First-principles data

formula; space group; case; functional; remark; result
RuPdNi2B2; Fmm2; -; optB88-vdW; doubtful: the average over energy may be far from the value at the Fermi level itself, and can even change the other way; N(E) within ~0.2 eV of EF 0.532 states/eV per atom
Hf₃SSeTe₄; P3m1; (0001) biaxial strain, ε = -1.6%; HSE06+D3(BJ); -; N(E) within ~0.2 eV of EF 0.119 states/eV per atom
TiTlBr₆; R-3; -; DFT-LDA; -; N(E) within ~0.2 eV of EF 0.478 states/eV per atom
Ru₂AgCu₅; P3m1; uniaxial [0001] strain of -3%; DFT (PBEsol); -; "N(E) within ~0.2 eV of EF 0.807 states/eV per atom; energy relative to the unstrained structure 9.284 meV per atom; uniaxial normal stress (compression negative) -7.753 GPa"
Sc3Fe2RuSi3; Amm2; -; DFT (PBEsol); -; "N(E) within ~0.2 eV of EF 0.455 states/eV per atom; spin polarization near EF 2.85 %; largest local spin magnetic moment μ_spin 0.436 Bohr magnetons"
Ni₇Sn; P-6m2; (0001) biaxial strain, ε = -2.4%; SCAN+rVV10; -; "N(E) within ~0.2 eV of EF 0.898 states/eV per atom; spin polarization near EF -57.76 %; largest local spin magnetic moment μ_spin 0.773 Bohr magnetons"
Fe₃Ni₅; P4/mmm; -; DFT (PBEsol); -; "N(E) within ~0.2 eV of EF 0.781 states/eV per atom; spin polarization near EF -44.44 %; largest local spin magnetic moment μ_spin 2.536 Bohr magnetons"
W₂PtAl₃; R-3m; in the Ta₂PtAl₃ lattice; r2SCAN+SOC; -; N(E) within ~0.2 eV of EF 0.469 states/eV per atom